Computed values

Within MACE-MPA-0 (machine-learned potential), a neutral cadmium vacancy (site 3 of 5) in Cd₅SeTe₄ (space group Cm) (30-atom supercell, elemental reference states) is found to have a formation energy of 1.83 eV.
A neutral nitrogen vacancy (next to 2 Ge and 1 Si) in GeSiN₂O (space group P1) (30-atom supercell, elemental reference states) was studied in DFT (r2SCAN) (remark: doubtful), where its formation energy equals 4.02 eV.